Calculated properties

GaIrTi2 (F-43m); DFT-r2SCAN; ε_2^inter(3 eV): 21; ε_2^inter(5 eV): 13
BaMg4Ge2Si (P4/mmm); DFT-r2SCAN; ε_2^inter(0.5 eV): 1.8; ε_2^inter(0.75 eV): 1.8; ε_2^inter(1 eV): 2.1; ε_2^inter(1.25 eV): 6.0; ε_2^inter(1.5 eV): 11; ε_2^inter(2 eV): 17
BSi6V10 (P-31m); DFT-r2SCAN; ε_2^inter(0.5 eV): 82; ε_2^inter(0.75 eV): 58; ε_2^inter(1 eV): 36; ε_2^inter(1.25 eV): 34; ε_2^inter(1.5 eV): 29; ε_2^inter(2 eV): 21
Ba3Ge4Mg7 (C2/m); DFT-r2SCAN; ε_2^inter(0.5 eV): 22; ε_2^inter(0.75 eV): 21; ε_2^inter(1 eV): 21; ε_2^inter(1.25 eV): 23; ε_2^inter(1.5 eV): 21; ε_2^inter(2 eV): 19
Sc6Te2S (C2/m); DFT-r2SCAN; ε_2^inter(0.5 eV): 50; ε_2^inter(0.75 eV): 35; ε_2^inter(1 eV): 25; ε_2^inter(1.25 eV): 21; ε_2^inter(1.5 eV): 18; ε_2^inter(2 eV): 14
AlGa2Pd4Y (R-3m); DFT-r2SCAN; ε_2^inter(3 eV): 5.9; ε_2^inter(5 eV): 6.6
DyTlZn (P6_3/mmc); DFT-r2SCAN; ε_2^inter(3 eV): 14; ε_2^inter(5 eV): 8.2
N5O3Sc8 (R-3m); DFT-r2SCAN; ε_2^inter(3 eV): 0.33; ε_2^inter(5 eV): 3.3
filled β-Mn-type CMo3Re2; DFT-r2SCAN; ε_2^inter(0.5 eV): 101; ε_2^inter(0.75 eV): 88; ε_2^inter(1 eV): 76; ε_2^inter(1.25 eV): 56; ε_2^inter(1.5 eV): 41; ε_2^inter(2 eV): 34
CoIrSn4 (P4/mmm); DFT-r2SCAN; ε_2^inter(0.5 eV): 67; ε_2^inter(0.75 eV): 32; ε_2^inter(1 eV): 22; ε_2^inter(1.25 eV): 17; ε_2^inter(1.5 eV): 17; ε_2^inter(2 eV): 18
Ge4Ir2La3Pd2 (Immm); DFT-r2SCAN; ε_2^inter(0.5 eV): 36; ε_2^inter(0.75 eV): 32; ε_2^inter(1 eV): 32; ε_2^inter(1.25 eV): 17; ε_2^inter(1.5 eV): 16; ε_2^inter(2 eV): 13
CaMgAu (P-62m); DFT-r2SCAN; ε_2^inter(3 eV): 4.6; ε_2^inter(5 eV): 4.4
Al2Au7Mg (I4/mmm); DFT-r2SCAN; ε_2^inter(3 eV): 5.6; ε_2^inter(5 eV): 3.9
AsB2Ir5Mg2 (P4/mbm); DFT-r2SCAN; ε_2^inter(0.5 eV): 37; ε_2^inter(0.75 eV): 28; ε_2^inter(1 eV): 21; ε_2^inter(1.25 eV): 16; ε_2^inter(1.5 eV): 20; ε_2^inter(2 eV): 18
InLaY (P6_3/mmc); DFT-r2SCAN; ε_2^inter(3 eV): 11; ε_2^inter(5 eV): 5.7
Sc3Pd3Zn2 (P63/mcm); DFT-r2SCAN; ε_2^inter(3 eV): 10; ε_2^inter(5 eV): 7.9